First-principles data

Crystal; Space group; System; Functional; Remark; Emission width at 300 K (hole capture at charge -1) [eV]
HfO2; #29; cerium on the hafnium site (CeHf); r2SCAN with HSE06 band edges; further charges may be stable; 0.65